| Compound | Space group | Method | Result |
|---|---|---|---|
| C2Ge2Sc3Zr | P3m1 | DFT (r2SCAN) | carbon 2p occupation number per atom 3.4; C 2p-band center vs. EF (occupied states) -2.25 eV |
| cadmium indium chloride CdInCl3 | Pnma | r²SCAN+rVV10 | cadmium 4d occupation number per atom 10; band center ε_4d − E_VBM of occupied Cd states -8.13 eV; indium 5s occupation number per atom 1.9; band center ε_5s − E_VBM of occupied In states -2.19 eV; indium 5p occupation number per atom 0.8; chlorine 3p occupation number per atom 5.6 |
| Ba2Mg2OSb2 | P6_3/mmc | r²SCAN+rVV10 | oxygen 2p occupation number per atom 5.4; band center ε_2p − E_VBM of occupied O states -3.15 eV |
| BrI2Ru | Amm2 | r²SCAN+rVV10 | ruthenium 4d occupation number per atom 7.0; Ru 4d-band center vs. EF (occupied states) -2.38 eV; iodine 5p occupation number per atom 5.0; I 5p-band center vs. EF (occupied states) -2.73 eV; bromine 4p occupation number per atom 5.2; Br 4p-band center vs. EF (occupied states) -3.48 eV |
| rubidium bismuth neptunium selenide Rb2BiNpSe4 | P2/m | r²SCAN+rVV10 | neptunium 5f occupation number per atom 4.2; band center ε_5f − E_VBM of occupied Np states -0.28 eV; selenium 4p occupation number per atom 4.8; band center ε_4p − E_VBM of occupied Se states -2.51 eV |
| yttrium hafnium phosphide YHf2P3 | Immm | DFT (r2SCAN) | yttrium 4d occupation number per atom 2.2; hafnium 5d occupation number per atom 3.0; phosphorus 3p occupation number per atom 3.9; P 3p-band center vs. EF (occupied states) -4.02 eV |
| intermetallic La4AuGa | P2_1/m | DFT (r2SCAN) | lanthanum 5d occupation number per atom 2.3; La 5d-band center vs. EF (occupied states) -1.33 eV; lanthanum 4f occupation number per atom 0.1; La 4f-band center vs. EF (occupied states) -1.10 eV; gold 5d occupation number per atom 9.5; Au 5d-band center vs. EF (occupied states) -4.85 eV |
| I4NaTe | I-4m2 | r²SCAN+rVV10 | tellurium 5s occupation number per atom 2.0; Te 5s-band center vs. EF (occupied states) -11.77 eV; tellurium 5p occupation number per atom 3.5; iodine 5p occupation number per atom 5.3; I 5p-band center vs. EF (occupied states) -1.99 eV |
| francium zinc chromium fluoride FrZnCrF6 | Imma | r²SCAN+U | zinc 3d occupation number per atom 10; band center ε_3d − E_VBM of occupied Zn states -3.42 eV; chromium 3d occupation number per atom 3.8; band center ε_3d − E_VBM of occupied Cr states -2.08 eV; fluorine 2p occupation number per atom 5.7; band center ε_2p − E_VBM of occupied F states -3.57 eV |
| intermetallic LaSnBi3 | Pbcm | r²SCAN+rVV10 | lanthanum 5d occupation number per atom 2.2; lanthanum 4f occupation number per atom 0.2; La 4f-band center vs. EF (occupied states) -1.42 eV; tin 5s occupation number per atom 1.8; Sn 5s-band center vs. EF (occupied states) -6.50 eV; tin 5p occupation number per atom 2.2 |
| AsRh2Sb | P2_1/m | DFT (r2SCAN) | arsenic 4s occupation number per atom 1.7; As 4s-band center vs. EF (occupied states) -12.09 eV; arsenic 4p occupation number per atom 3.3; As 4p-band center vs. EF (occupied states) -4.68 eV |
| pyrochlore neodymium zirconium oxide | - | DFT (r2SCAN) | neodymium 5d occupation number per atom 1.2; band center ε_5d − E_VBM of occupied Nd states -2.38 eV; zirconium 4d occupation number per atom 1.7; band center ε_4d − E_VBM of occupied Zr states -2.82 eV; oxygen 2p occupation number per atom 4.9; band center ε_2p − E_VBM of occupied O states -1.75 eV |
| holmium zirconium antimonide HoZrSb | I4/mmm | r²SCAN+rVV10 | antimony 5p occupation number per atom 3.7; Sb 5p-band center vs. EF (occupied states) -3.31 eV |
| strontium indium nitride Sr3InN3 | P6_3/m | DFT (r2SCAN) | indium 5s occupation number per atom 1.0; band center ε_5s − E_VBM of occupied In states -5.84 eV; indium 5p occupation number per atom 1.5; band center ε_5p − E_VBM of occupied In states -3.48 eV; nitrogen 2p occupation number per atom 4.5; band center ε_2p − E_VBM of occupied N states -1.05 eV |
| magnesium platinum silicide MgPt5Si | P4/mmm | DFT (r2SCAN) | platinum 5d occupation number per atom 9.1; Pt 5d-band center vs. EF (occupied states) -3.19 eV; silicon 3p occupation number per atom 2.8; Si 3p-band center vs. EF (occupied states) -4.88 eV |
| gallium hafnium chloride GaHfCl5 | C2/c | r²SCAN+rVV10 | gallium 4s occupation number per atom 2.0; band center ε_4s − E_VBM of occupied Ga states -2.33 eV; gallium 4p occupation number per atom 0.8; hafnium 5d occupation number per atom 2.4; chlorine 3p occupation number per atom 5.4; band center ε_3p − E_VBM of occupied Cl states -2.44 eV |
| palladium platinum germanide Pd2PtGe2 | Cmc2_1 | DFT (r2SCAN) | germanium 4p occupation number per atom 2.7; Ge 4p-band center vs. EF (occupied states) -4.17 eV |
| Sc2FeNiC | P4/mmm | DFT (r2SCAN) | scandium 3d occupation number per atom 1.9; Sc 3d-band center vs. EF (occupied states) -1.95 eV; iron 3d occupation number per atom 6.7; Fe 3d-band center vs. EF (occupied states) -2.21 eV; nickel 3d occupation number per atom 8.9; Ni 3d-band center vs. EF (occupied states) -1.61 eV |
| HO5PrS | P2_1/c | DFT (r2SCAN) | praseodymium 5d occupation number per atom 1.1; band center ε_5d − E_VBM of occupied Pr states -3.20 eV; hydrogen 1s occupation number per atom 0.3; band center ε_1s − E_VBM of occupied H states -4.61 eV; sulfur 3p occupation number per atom 1.2; band center ε_3p − E_VBM of occupied S states -6.05 eV |
| C5H12MgN2O9 | P-1 | r²SCAN+rVV10 | nitrogen 2p occupation number per atom 3.7; band center ε_2p − E_VBM of occupied N states -4.84 eV; hydrogen 1s occupation number per atom 0.4; band center ε_1s − E_VBM of occupied H states -7.47 eV; carbon 2p occupation number per atom 2.1; band center ε_2p − E_VBM of occupied C states -5.70 eV |
| Ba3Au3Al | C2/m | DFT (r2SCAN) | barium 5p occupation number per atom 6.0; Ba 5p-band center vs. EF (occupied states) -14.25 eV; gold 5d occupation number per atom 9.8; Au 5d-band center vs. EF (occupied states) -4.73 eV; aluminum 3p occupation number per atom 2.7; Al 3p-band center vs. EF (occupied states) -2.58 eV |
| BaC2O4·H2O | C2/m | DFT (r2SCAN) | oxygen 2p occupation number per atom 4.8; band center ε_2p − E_VBM of occupied O states -3.20 eV |
| nickel platinum telluride Ni5PtTe12 | C2/m | r²SCAN+rVV10 | nickel 3d occupation number per atom 8.8; Ni 3d-band center vs. EF (occupied states) -2.66 eV; platinum 5d occupation number per atom 8.8; Pt 5d-band center vs. EF (occupied states) -4.33 eV; tellurium 5s occupation number per atom 1.9; Te 5s-band center vs. EF (occupied states) -11.82 eV |
| hafnium zinc indium carbide Hf4ZnInC2 | P-6m2 | DFT (r2SCAN) | indium 5p occupation number per atom 2.3; In 5p-band center vs. EF (occupied states) -2.59 eV; carbon 2p occupation number per atom 3.3; C 2p-band center vs. EF (occupied states) -3.50 eV |
| Sr3Ag2Ga7 | R-3m | DFT (r2SCAN) | silver 4d occupation number per atom 9.8; Ag 4d-band center vs. EF (occupied states) -5.30 eV; gallium 4s occupation number per atom 1.3; Ga 4s-band center vs. EF (occupied states) -6.05 eV; gallium 4p occupation number per atom 2.4; Ga 4p-band center vs. EF (occupied states) -2.79 eV |
| lanthanum nickel gallium arsenide LaNi2GaAs | P4/nmm | DFT (r2SCAN) | gallium 4s occupation number per atom 1.2; Ga 4s-band center vs. EF (occupied states) -6.48 eV; gallium 4p occupation number per atom 2.3; Ga 4p-band center vs. EF (occupied states) -2.93 eV; arsenic 4s occupation number per atom 1.5; As 4s-band center vs. EF (occupied states) -11.59 eV |
| intermetallic Y2IrPd3In2 | P3m1 | DFT (r2SCAN) | yttrium 4d occupation number per atom 1.9; Y 4d-band center vs. EF (occupied states) -2.51 eV; iridium 5d occupation number per atom 8.2; Ir 5d-band center vs. EF (occupied states) -2.20 eV; palladium 4d occupation number per atom 9.3; Pd 4d-band center vs. EF (occupied states) -3.17 eV |
| intermetallic AgAl6 | R-3 | DFT (r2SCAN) | silver 4d occupation number per atom 9.7; Ag 4d-band center vs. EF (occupied states) -6.13 eV; aluminum 3p occupation number per atom 2.1; Al 3p-band center vs. EF (occupied states) -4.51 eV |
| intermetallic Mg6Ga5Bi | Cmmm | DFT (r2SCAN) | gallium 4s occupation number per atom 1.5; Ga 4s-band center vs. EF (occupied states) -5.99 eV; gallium 4p occupation number per atom 2.8; Ga 4p-band center vs. EF (occupied states) -3.07 eV; bismuth 6s occupation number per atom 1.9; Bi 6s-band center vs. EF (occupied states) -11.26 eV |
| Ba3Pd2In3 | Cmcm | DFT (r2SCAN) | indium 5p occupation number per atom 2.5; In 5p-band center vs. EF (occupied states) -1.70 eV |
| Zr4Re2N | Fd-3m | DFT (r2SCAN) | zirconium 4d occupation number per atom 2.9; Zr 4d-band center vs. EF (occupied states) -2.16 eV; rhenium 5d occupation number per atom 6.0; Re 5d-band center vs. EF (occupied states) -2.09 eV; nitrogen 2p occupation number per atom 4.1; N 2p-band center vs. EF (occupied states) -4.20 eV |
| Co2(TeO3)Cl2 | P21/m | r²SCAN+U+rVV10 | chlorine 3p occupation number per atom 5.6; band center ε_3p − E_VBM of occupied Cl states -2.32 eV; oxygen 2p occupation number per atom 5.1; band center ε_2p − E_VBM of occupied O states -3.44 eV |